Calculated properties

At the DFT (r2SCAN) level, orthorhombic Cu10LaBa (Pmmm, #47) shows a permittivity at 633 nm (ε1) of -6.2 and a permittivity at 633 nm (ε2) of 9.5. At the DFT (r2SCAN) level, monoclinic GaCaGe3 (P21/m, #11) shows a permittivity at 633 nm (ε1) of 13 and a permittivity at 633 nm (ε2) of 19. At the DFT (r2SCAN) level, monoclinic CuPt3B (C2/m, #12) shows a permittivity at 633 nm (ε1) of -8.6 and a permittivity at 633 nm (ε2) of 16. According to DFT (r2SCAN), tetragonal RhLaSr2Ba (P4/mmm, #123) has a permittivity at 633 nm (ε1) of -0.78 and a permittivity at 633 nm (ε2) of 12. At the DFT (r2SCAN) level, Ni8Ga (I4/mmm) shows a permittivity at 633 nm (ε1) of -11 and a permittivity at 633 nm (ε2) of 21. According to DFT (r2SCAN), orthorhombic ZrRu2Si (Cmcm, #63) has a permittivity at 633 nm (ε1) of 13 and a permittivity at 633 nm (ε2) of 28. According to DFT (r2SCAN), hexagonal Bi2PtMg6 (P-62m, #189) has a permittivity at 633 nm (ε1) of 10 and a permittivity at 633 nm (ε2) of 23. At the DFT (r2SCAN) level, La3Rh4Ga4 (C2/m) shows a permittivity at 633 nm (ε1) of -2.4 and a permittivity at 633 nm (ε2) of 16. At the DFT (r2SCAN) level, monoclinic W2Nb3Ta4 (C2/m, #12) shows a permittivity at 633 nm (ε1) of -0.23 and a permittivity at 633 nm (ε2) of 18. According to DFT (r2SCAN), orthorhombic Cr2MoB4 (Immm, #71) has a permittivity at 633 nm (ε1) of -4.6 and a permittivity at 633 nm (ε2) of 23. At the DFT (r2SCAN) level, CaRh4Ge2 (P42/mnm) shows a permittivity at 633 nm (ε1) of 2.4 and a permittivity at 633 nm (ε2) of 27. According to DFT (r2SCAN), cubic Ni6Mg3Si2 (Im-3m, #229) has a permittivity at 633 nm (ε1) of -7.7 and a permittivity at 633 nm (ε2) of 19. According to r2SCAN+rVV10, tetragonal Bi2Sr4Sb (I-42d, #122) has a permittivity at 633 nm (ε1) of 8.9 and a permittivity at 633 nm (ε2) of 0.28. According to DFT (r2SCAN), orthorhombic Ga5Y (Cmmm, #65) has a permittivity at 633 nm (ε1) of -30 and a permittivity at 633 nm (ε2) of 40. According to DFT (r2SCAN), rhombohedral Sc8As3PS4 (R-3m, #166) has a permittivity at 633 nm (ε1) of 5.2 and a permittivity at 633 nm (ε2) of 5.0. According to DFT (r2SCAN), tetragonal AgPt2Y2 (P4/mbm, #127) has a permittivity at 633 nm (ε1) of -3.3 and a permittivity at 633 nm (ε2) of 9.8. According to DFT (r2SCAN), rhombohedral BiAuPd6Ba2 (R-3, #148) has a permittivity at 633 nm (ε1) of -0.64 and a permittivity at 633 nm (ε2) of 15. At the DFT (r2SCAN) level, tetragonal Al3CuPt4La2 (P-4m2, #115) shows a permittivity at 633 nm (ε1) of -6.0 and a permittivity at 633 nm (ε2) of 15. According to DFT (r2SCAN), Ti4CON2 (P2/m) has a permittivity at 633 nm (ε1) of -8.1 and a permittivity at 633 nm (ε2) of 9.3. At the DFT (r2SCAN) level, tetragonal InCuPt6 (P4/mmm, #123) shows a permittivity at 633 nm (ε1) of -11 and a permittivity at 633 nm (ε2) of 23. At the DFT (r2SCAN) level, rhombohedral GaCo2Sr (R-3m, #166) shows a permittivity at 633 nm (ε1) of -1.8 and a permittivity at 633 nm (ε2) of 13. According to DFT (r2SCAN), tetragonal Al5Co (I4/mcm, #140) has a permittivity at 633 nm (ε1) of 8.8 and a permittivity at 633 nm (ε2) of 33. At the DFT (r2SCAN) level, LaNi2Ge2 (I4/mmm) shows a permittivity at 633 nm (ε1) of 2.8 and a permittivity at 633 nm (ε2) of 13. According to DFT (r2SCAN), cubic Rh7Lu4Ge6 (Im-3m, #229) has a permittivity at 633 nm (ε1) of 9.5 and a permittivity at 633 nm (ε2) of 30.